Simulation summary

1. Ca8In2Sn (space group C2/m): r2SCAN mean Bader basin volume (Ca) 19.5 Å³, mean Bader basin volume (In) 70.0 Å³, mean Bader basin volume (Sn) 70.5 Å³
2. La4TaN5 (space group I4): r2SCAN field gradient Vzz (La) -12.4 ×10²¹ V/m², field gradient's asymmetry (La) 0.78, quadrupole coupling size (La) 61.6 MHz, highest NQR line (La) 12.3 MHz, field gradient Vzz (Ta) 37.2 ×10²¹ V/m², field gradient's asymmetry (Ta) 0.00
3. SrZnFe(PO4)2 (space group P-1): r2SCAN+U volume 12.0 Å³ per atom
4. GaVS2 (space group P-6m2): r2SCAN unscreened plasma energy of free electrons 2.81 eV, least unscreened plasma energy over polarisations 2.40 eV, lowest plasmon 3.10 eV, width of clear window above plasmon 0.00 eV, sunlight absorbed by an opaque piece 48 %, daylight through a 10 nm film 26 %
5. Ta5Nb2W (space group Pbam): r2SCAN interband ε2 (3 eV) 17, interband ε2 (5 eV) 15
6. NbFe3 (space group P6_3/mmc): r2SCAN magnetisation 1.35 T, spin polarisation at Fermi level -10 %
7. La6ScIn5 (space group P2/m): r2SCAN elastic constant (C46) 7.8 GPa
8. Nb2Ru3Ga (space group Cmmm): r2SCAN field gradient Vzz (Nb) -1.95 ×10²¹ V/m², field gradient's asymmetry (Nb) 0.39, quadrupole coupling size (Nb) 15.1 MHz, highest NQR line (Nb) 2.48 MHz, field gradient Vzz (Ga) 3.52 ×10²¹ V/m², field gradient's asymmetry (Ga) 0.26
9. Cs2Rb2BeAs2 (space group R-3m): HSE06 calculated least direct gap 1.63 eV, calculated band gap with spin-orbit coupling 1.42 eV
10. TiSbO3Cl (space group C2/m): r2SCAN+rVV10 shifted to the HSE06 gap refractive index at 589 nm (at 37° from c) 2.28, refractive index at 589 nm (along b) 2.54, refractive index at 589 nm (at 18° from a) 2.63
11. Hf3Cu4Ga2 (space group P-62m): r2SCAN nearest neighbours (Cu–Cu) 2.48 Å, nearest neighbours (Cu–Ga) 2.50 Å, nearest neighbours (Hf–Cu) 2.60 Å
12. CaIn2O4 (space group Pnma): r2SCAN volume 12.6 Å³ per atom
13. C18H12F4 (space group P-1): r2SCAN+rVV10 bulk over shear modulus 2.96, longitudinal sound speed 3.56 km/s, transverse sound speed 1.72 km/s, mean sound speed 1.93 km/s, Debye temperature 270 K, minimum lattice thermal conductivity 0.86 W/(m K)
14. C10H20N2O2 (space group P-1): r2SCAN+rVV10 electron density of states mass 10 m_e, effective density of conduction states at 300 K 8.4e+20 per cm³, distance to the next conduction band 0.05 eV, hole mass 16 m_e, hole density of states mass 13 m_e, effective density of valence states at 300 K 1.1e+21 per cm³
15. Mg6ZnAl2 (space group P-62m): r2SCAN mean Bader charge (Mg) 1.40 e, mean Bader charge (Zn) -2.98 e, mean Bader charge (Al) -2.72 e
16. BaNb4O6 (space group P4/mmm): r2SCAN absorption of a small sphere in water (400 to 700 nm) 17 μm²/μm³, absorption of a small sphere in water (700 to 1350 nm) 5.8 μm²/μm³
17. La2Pd5Si3 (space group Cmc21): r2SCAN states at the Fermi level 0.58 per eV per atom
18. BiFeIrO6 (space group P-31c): r2SCAN+U electrons per atom (filled shells, Ir 5d) 6.5, band centre from the Fermi level (filled shells, Ir 5d) -4.05 eV, electrons per atom (filled shells, O 2p) 4.9, band centre from the Fermi level (filled shells, O 2p) -3.97 eV
19. Mg13Ir (space group C2/m): r2SCAN nearest neighbours (Mg–Ir) 2.82 Å, nearest neighbours (Mg–Mg) 2.92 Å
20. Mg4Zn2Al (space group R-3m): r2SCAN (remark: elastically unstable) elastic constant (C11) 68.0 GPa, elastic constant (C12) 60.3 GPa, elastic constant (C13) 22.5 GPa, elastic constant (C33) 83.1 GPa, elastic constant (C44) 16.2 GPa, elastic constant (C14) -19.4 GPa
21. TaW2MoB4 (space group Pmm2): r2SCAN unscreened plasma energy of free electrons 6.09 eV, least unscreened plasma energy over polarisations 5.70 eV, plasmonic quality −ε1/ε2 at 633 nm 0.22, sunlight absorbed by an opaque piece 35 %, daylight through a 10 nm film 24 %, width of hyperbolic range 0.00 eV
22. Sr2MgF6 (space group P2_1/c): r2SCAN mean Bader charge (Sr) 1.73 e, mean Bader charge (Mg) 1.78 e, mean Bader charge (F) -0.87 e
23. Pd6AlTe (space group P4/mmm): r2SCAN mean Bader basin volume (Pd) 16.4 Å³, mean Bader basin volume (Al) 7.5 Å³, mean Bader basin volume (Te) 18.9 Å³
24. MgCr2S4 (space group P-3m1): r2SCAN+rVV10 energy of formation -1.16 eV per atom